According to HSE06 on r²SCAN geometries, an In atom (neighbours O at 2.06, 2.06, 2.11, 2.13 and 2.23 Å; H at 2.11 Å; nearest metal Zn at 3.11 Å; 2.11 Å from the defect) at interstitial H (charge 0; as H on metal; nearest metals In at 2.1 Å, In at 2.7 Å, In at 2.8 Å, Zn at 3.0 Å and In at 3.4 Å) in amorphous InGaZnO4 of low density (5.53 g/cm³) (remark: a learned potential made the glass; this method's Ga and In couplings were 30 to 70% too small in two measured radicals; the isotropic part lacks core polarization; this form is never the stable one in HSE06) has an isotropic ¹¹⁵In hyperfine coupling of -247 MHz, a principal ¹¹⁵In hyperfine value (smallest in size) of -223 MHz, a principal ¹¹⁵In hyperfine value (middle in size) of -257 MHz and a principal ¹¹⁵In hyperfine value (largest in size) of -262 MHz.
According to LAK on r²SCAN geometries, an In atom (neighbours O at 2.08, 2.12, 2.23 and 2.41 Å; nearest metal Zn at 2.94 Å; 1.69 Å from the defect) with the most spin in its sphere at an O vacancy (charge +1; the missing O was bonded to 1 In and 3 Zn; nearest metals In at 1.7 Å, Zn at 2.2 Å, Zn at 2.4 Å, Zn at 2.9 Å and Zn at 3.3 Å) in non-crystalline In-Zn oxide of metal composition In:Zn = 1:1 (remark: not checked against measurements; a learned potential made the glass; it may ionize in a larger cell; the isotropic part lacks core polarization; this form is never the stable one in HSE06) has an isotropic ¹¹⁵In hyperfine coupling of 3645 MHz, a principal ¹¹⁵In hyperfine value (smallest in size) of 3560 MHz, a principal ¹¹⁵In hyperfine value (middle in size) of 3568 MHz and a principal ¹¹⁵In hyperfine value (largest in size) of 3806 MHz.
At the HSE06 on r²SCAN geometries level, an In atom (neighbours O at 2.06, 2.08, 2.14 and 2.26 Å; nearest metal Zn at 2.99 Å; 3.03 Å from the defect) with the most spin in its sphere at an O vacancy holding one H (charge 0; as H on metal; the missing O was bonded to 1 In and 2 Zn; nearest metals Zn at 1.8 Å, Zn at 2.2 Å, Zn at 2.8 Å, In at 3.0 Å and Zn at 3.3 Å) in amorphous indium gallium zinc oxide with an atomic ratio of In:Ga:Zn = 1:1:2 (remark: not checked against measurements; a learned potential made the glass; it may ionize in a larger cell; this method's Ga and In couplings were 30 to 70% too small in two measured radicals; the isotropic part lacks core polarization; this form is never the stable one in HSE06) shows an isotropic ¹¹⁵In hyperfine coupling of 2663 MHz, a principal ¹¹⁵In hyperfine value (smallest in size) of 2591 MHz, a principal ¹¹⁵In hyperfine value (middle in size) of 2592 MHz and a principal ¹¹⁵In hyperfine value (largest in size) of 2805 MHz.
According to LAK on r²SCAN geometries, an In atom (neighbours O at 2.01, 2.04, 2.16, 2.17 and 2.38 Å; nearest metal Ga at 3.00 Å; 2.17 Å from the defect) at an O vacancy (charge +1; the missing O was bonded to 1 In and 2 Ga; nearest metals Ga at 1.8 Å, Ga at 1.9 Å, In at 2.2 Å, Ga at 3.0 Å and Ga at 3.2 Å) in amorphous indium gallium zinc oxide with an atomic ratio of In:Ga:Zn = 1:4:1 (remark: not checked against measurements; a learned potential made the glass; the isotropic part lacks core polarization; this form is never the stable one in HSE06) has an isotropic ¹¹⁵In hyperfine coupling of 93.0 MHz, a principal ¹¹⁵In hyperfine value (smallest in size) of 84.0 MHz, a principal ¹¹⁵In hyperfine value (middle in size) of 85.0 MHz and a principal ¹¹⁵In hyperfine value (largest in size) of 109 MHz.
According to HSE06 on r²SCAN geometries, an In atom (neighbours O at 2.11, 2.12, 2.13 and 2.23 Å; nearest metal Ga at 3.09 Å; 1.96 Å from the defect) with the most spin in its sphere at an O vacancy (charge +1; the missing O was bonded to 1 In, 2 Ga and 1 Zn; nearest metals In at 2.0 Å, Ga at 2.0 Å, Zn at 2.5 Å, Ga at 2.5 Å and Ga at 3.5 Å) in amorphous indium gallium zinc oxide with an atomic ratio of In:Ga:Zn = 3:2:1 (remark: not checked against measurements; a learned potential made the glass; this method's Ga and In couplings were 30 to 70% too small in two measured radicals; the isotropic part lacks core polarization; this form is never the stable one in HSE06) has an isotropic ¹¹⁵In hyperfine coupling of 1774 MHz, a principal ¹¹⁵In hyperfine value (smallest in size) of 1689 MHz, a principal ¹¹⁵In hyperfine value (middle in size) of 1691 MHz and a principal ¹¹⁵In hyperfine value (largest in size) of 1943 MHz.
At the HSE06 on r²SCAN geometries level, an In atom (neighbours O at 2.09, 2.12, 2.20, 2.21 and 2.25 Å; nearest metal In at 3.09 Å; 2.49 Å from the defect) at an O vacancy holding two H (charge +1; as two H on metals; the missing O was bonded to 3 In and 1 Zn; nearest metals In at 2.0 Å, Zn at 2.1 Å, In at 2.3 Å, In at 2.5 Å and Zn at 3.6 Å) in amorphous indium gallium zinc oxide with an atomic ratio of In:Ga:Zn = 2:1:2 (remark: a learned potential made the glass; the structure isn't a minimum in HSE06; this method's Ga and In couplings were 30 to 70% too small in two measured radicals; the isotropic part lacks core polarization; this form is never the stable one in HSE06) shows an isotropic ¹¹⁵In hyperfine coupling of -67.0 MHz, a principal ¹¹⁵In hyperfine value (smallest in size) of -61.8 MHz, a principal ¹¹⁵In hyperfine value (middle in size) of -68.6 MHz and a principal ¹¹⁵In hyperfine value (largest in size) of -70.4 MHz.
At the LAK on r²SCAN geometries level, an In atom (neighbours O at 2.09, 2.11, 2.15, 2.17 and 2.34 Å; nearest metal Ga at 3.04 Å; 4.83 Å from the defect) at an O vacancy holding two H (charge +1; as H2; the missing O was bonded to 1 In, 1 Ga and 1 Zn; nearest metals Ga at 2.0 Å, Zn at 2.0 Å, In at 2.9 Å, Ga at 3.1 Å and Ga at 3.2 Å) in amorphous indium gallium zinc oxide with an atomic ratio of In:Ga:Zn = 1:2:1 (remark: not checked against measurements; a learned potential made the glass; the isotropic part lacks core polarization; this form is never the stable one in HSE06) shows an isotropic ¹¹⁵In hyperfine coupling of 93.0 MHz, a principal ¹¹⁵In hyperfine value (smallest in size) of 92.0 MHz, a principal ¹¹⁵In hyperfine value (middle in size) of 92.0 MHz and a principal ¹¹⁵In hyperfine value (largest in size) of 94.0 MHz.
According to r²SCAN, an In atom (neighbours O at 2.05, 2.11, 2.11, 2.19 and 2.55 Å; nearest metal Zn at 3.05 Å; 4.22 Å from the defect) at an O vacancy (charge +1; the missing O was bonded to 1 In, 1 Ga and 1 Zn; nearest metals Ga at 1.7 Å, Zn at 1.9 Å, In at 2.1 Å, In at 3.2 Å and Ga at 3.3 Å) in amorphous indium gallium zinc oxide with an atomic ratio of In:Ga:Zn = 4:2:3 (remark: not checked against measurements; a learned potential made the glass; this method's Ga and In couplings were 30 to 70% too small in two measured radicals; the isotropic part lacks core polarization; this form is never the stable one in HSE06) has an isotropic ¹¹⁵In hyperfine coupling of 48.2 MHz, a principal ¹¹⁵In hyperfine value (smallest in size) of 46.7 MHz, a principal ¹¹⁵In hyperfine value (middle in size) of 47.4 MHz and a principal ¹¹⁵In hyperfine value (largest in size) of 50.6 MHz.